Calculated properties

a-InGaZnO4 (low density, 4.75 g/cc), O atom (neighbours Zn at 1.99 Å (which has 3 O), Zn at 2.05 Å (3 O), In at 2.16 Å (5 O), In at 2.17 Å (5 O); 2.8 Å from the defect) at an O vacancy (charge 0; the missing O was bonded to 1 In and 3 Zn; nearest metals Zn at 1.6 Å, In at 1.6 Å, Zn at 2.3 Å, Zn at 3.0 Å and Zn at 3.1 Å) by r2SCAN with a full core hole (remark: such values missed their lab check; a learned potential made the glass; includes a lasting rearrangement of the glass) => shift of the onset of the O K-edge absorption (relative to the same atom without the defect) 0.25 eV, shift of the centroid of the O K-edge absorption (relative to the same atom without the defect) 0.16 eV
oxidative addition reaction RhCl(CO) + N2H4 → Rh(NH2)2Cl(CO) in the gas phase by PBE0-D3(BJ)//ωB97X-D3(BJ) (remark: the same calculation in ωB97M-V missed its lab check on transition metals' reaction enthalpies) => reaction enthalpy at 298 K -165.1 kJ/mol
Zn(C2H5)(acac)/Ru(0001), acac: acetylacetonate by RPBE//rev-vdW-DF2 (remark: the same calculation in rev-vdW-DF2 missed its lab check) => adsorption energy (negative if bound) 0.05 eV, formation energy (against Zn(s), CH4(g), H2O(g) and H2(g)) 7.84 eV
overall ALD reaction MoF6(g) + 3 CH3OH(g) → Mo(s) + 3 HCHO(g) + 6 HF(g) by CCSD(T) with measured sublimation enthalpies => reaction enthalpy at 298 K 1.82 eV